Calculated properties

Crystal	Symmetry	Theory	Formation energy [eV per atom]
TbFeB	P4/nmm, no. 129	r²SCAN	-0.32
Sc3Ir2	P-3m1	r²SCAN+rVV10	-0.89
V3Sb	Pm-3m, no. 221	r²SCAN	-0.15
PtSnSe	P2_13, no. 198	r²SCAN+rVV10	-0.65